First-principles data

r²SCAN-D4/SMD//B3LYP-D4 predicts that the aqueous cleavage of the Ge-O bond of Ge(OH)F2-OSiH3 (a cluster model of SiGe's oxide) by water (3 further explicit waters, in pure water, associative path) (remark: this method missed its lab check) has a Gibbs energy change ΔG for forming the prereaction complex from the separated reactants at 25 °C of 10.6 kJ mol⁻¹, a free-energy difference at 25 °C (first intermediate, an adduct, minus separated reactants) of -19.7 kJ mol⁻¹, a Gibbs free energy of TS2 (Ge–O bond formation) relative to the separated reactants at 25 °C of -2.4 kJ mol⁻¹, a Gibbs free energy of the second intermediate (adduct) relative to the separated reactants at 25 °C of -16.8 kJ mol⁻¹, a ΔG(separated reactants → adduct IM3) at 25 °C of -2.9 kJ mol⁻¹ and a ΔG_IM4 relative to the sum of the isolated reactants (adduct, T = 25 °C) of 0.2 kJ mol⁻¹. LC-ωPBE-D3(BJ)/SMD//B3LYP-D4 predicts that Ge–N bond scission in GeF3-NH2 (oxidized Ge nitride surface cluster) by aqueous H2O2 with retention of the O–O bond (3 further explicit waters, etchant at 1 mol/L, associative path) (remark: this method missed its lab check) has a Gibbs energy change ΔG for forming the prereaction complex from the separated reactants at 25 °C of 33.6 kJ mol⁻¹, a free-energy difference at 25 °C (first intermediate, an adduct, minus separated reactants) of 8.0 kJ mol⁻¹, a Gibbs free energy of the second transition state (H transfer) relative to the separated reactants at 25 °C of 8.3 kJ mol⁻¹, a Gibbs free energy of the second intermediate (adduct) relative to the separated reactants at 25 °C of 0.4 kJ mol⁻¹, a ΔG(separated reactants → adduct IM3) at 25 °C of -35.5 kJ mol⁻¹ and a ΔG (separated reactants → TS4, Ge–O bond forms, T = 25 °C) of -25.1 kJ mol⁻¹. LC-ωPBE-D3(BJ)/SMD//B3LYP-D4 gives Si-C cleavage by HF(aq) in SiF3-CH2CH2SiH3 (cluster model for SiC or SiCO) (3 further explicit waters, etchant at 1 mol/L, associative path) (remark: this method missed its lab check) a Gibbs energy change ΔG for forming the prereaction complex from the separated reactants at 25 °C of 31.1 kJ mol⁻¹, a G_rel of the 1st TS (Si–F formation with 2-fold H transfer, 25 °C, separated reactants as reference) of 48.8 kJ mol⁻¹, a Gibbs free energy of the intermediate (adduct) relative to the separated reactants at 25 °C of 26.3 kJ mol⁻¹, a Gibbs energy of the second transition state relative to the separated reactants (Si-O forms, Si-C breaks and 2 H transfers, 25 °C) of 136.4 kJ/mol and a Gibbs free energy change from the separated reactants to the product complex at 25 °C of -73.5 kJ mol⁻¹. PBE0-D3(BJ)/SMD//B3LYP-D4 predicts that H2PO4⁻ attack on cluster-modeled low-k organosilicate (Si(CH3)2(OH)-OSiH3) in water with Si-O bond rupture (3 further explicit waters, etchant at 1 mol/L, associative path) (remark: this method missed its lab check) has a Gibbs energy change ΔG for forming the prereaction complex from the separated reactants at 25 °C of 8.9 kJ mol⁻¹, a free-energy difference at 25 °C (first intermediate, an adduct, minus separated reactants) of 91.0 kJ mol⁻¹, a Gibbs free energy of the second transition state (H transfer) relative to the separated reactants at 25 °C of 94.5 kJ mol⁻¹, a Gibbs free energy of the second intermediate (adduct) relative to the separated reactants at 25 °C of 72.0 kJ mol⁻¹, a Gibbs free energy change from the isolated reactants to transition state 3 (silicon–oxygen bond scission) at 25 °C of 97.6 kJ mol⁻¹ and a Gibbs free energy change from the separated reactants to the product complex at 25 °C of 15.8 kJ mol⁻¹.